First-principles data

* amorphous InGaZnO4 with a low mass density of 4.75 g cm⁻³, O atom (neighbours Ga at 1.81 Å (which has 4 O), In at 2.04 Å (4 O), Zn at 2.40 Å (5 O); 3.43 Å from the defect) at an O vacancy (charge 0; the missing O was bonded to 1 In and 2 Zn; nearest metals In at 2.0 Å, Zn at 2.2 Å, Zn at 2.6 Å, Ga at 3.1 Å and Ga at 3.3 Å), broadening = 1 eV, energy calibrated to expt. ZnO peak: r2SCAN with a full core hole (remark: not checked against measurements; a learned potential made the glass; includes a lasting rearrangement of the glass) σ_peak (O K-edge absorption, 1st of 2 peaks) 0.68 Mb, oxygen K-edge photoabsorption cross section at peak 2 of 2 1.00 Mb